First-principles data

formula & case & theory & remark & result \\
\hline
fcc Cu Σ3(112)[1$\bar{1}$0] symmetrical tilt grain boundary with Ta solute & substituted for Cu where the boundary is most open, one solute atom per 0.63 nm² of grain boundary & r2SCAN meta-GGA & this method missed its lab check & solute segregation energy, referenced to a substitutional site in bulk Cu (negative values favour segregation) -0.29 eV \\
Co at the coincidence interface of Cu(001) with TiN(001) & one solute atom per 0.83 nm², matched at 13:9 surface cells, rotated by 33.7°, TiN strained by 1.5% and 1.5% & GGA-PBEsol & not checked against measurements; an idealized interface, with no sites tried inside the TiN & impurity segregation energy from substitutional solution in bulk copper, energetically most favourable site (negative if bound) -0.59 eV \\
Co solute at the Cu(111)∥bcc-Ta(110) CSL interface & areal solute density 1/0.78 nm⁻², commensurate 14:10 surface cells, θ = 10.2°, ε(Ta) = 3.1%, -2.7% & RPBE & not checked against measurements; an idealized interface, with no sites tried inside the Ta & impurity segregation energy from substitutional solution in bulk copper, energetically most favourable site (negative if bound) -0.45 eV \\
Ag at the coincidence boundary between Cu (111) and 3C-SiC ($\bar{1}$$\bar{1}$$\bar{1}$) terminated by C & 1 solute per 0.72 nm², 13:9 surface unit cell match, twist angle 13.9°, SiC strain -1.4% and -1.4% & r2SCAN meta-GGA & not checked against measurements; an idealized interface, with no sites tried inside the SiC & impurity segregation energy from substitutional solution in bulk copper, energetically most favourable site (negative if bound) -0.04 eV \\